First-principles data

When hexagonal W$_2$S$_3$Se (P$\bar{6}$m2) (P$\bar{6}$m2 atomic arrangement with 20% mixed pairs) is calculated with PET-OMat-S+D3(BJ) (machine-learned potential), the atomic volume is 18 A^3/atom. We ran DFT-PBEsol on trigonal SnSi$_4$C$_5$ (P3m1) and found that its formation energy is 0.0 eV/atom. We ran DFT-PBE on orthorhombic WVTi$_2$Si$_8$ (C222) and found that its DOS near E$_F$ (about ±0.4 eV) is 0.368 states/eV per atom. We ran DFT-PBEsol on M'-YTaO4 (P2/c) (-2.25% biaxial strain in the (001) plane, other dimensions held) and found that its nearest-neighbor distance averaged over all atoms is 1.963 Å, its minimum distance from Ta to its nearest neighbors is 1.864 Å and its longest Ta–neighbour distance in the first coordination sphere is 2.202 Å. When tetragonal SnNbPb$_2$O$_6$ (P4/mmm) is calculated with DFT-r2SCAN, the formation energy is -1.8 eV/atom. When trigonal Zn$_3$CdSe$_4$ (P3m1) is calculated with DFT-PBE, the atomic volume is 26 A^3/atom. When rhombohedral Ga$_3$InO$_6$ (R$\bar{3}$) (R$\bar{3}$ atomic arrangement with 50% mixed pairs) is calculated with SevenNet-l3i5 (machine-learned potential), the atomic volume is 11 A^3/atom. When Ba2SrTi3O9 (P4/mmm) (+1% uniaxial strain along [001]) is calculated with rigid-ion Morse (force field), the energy relative to the unstrained structure is 0.533 meV atom⁻¹ and the σ$_{uniaxial}$ (tensile > 0) is 1.360 GPa.